Computed values

Compound & Symmetry & Case & Method & Remark & Calculated gap between filled and empty levels [eV] \\
\hline
Hf1 Se8 Sn1 Zr2 & P$\bar{3}$m1 & neutral v$_\text{Hf}$, simulation box of 48 atoms & SG4 & doubtful: the cell, or its vacuum, may be too small for this result & 0.116 \\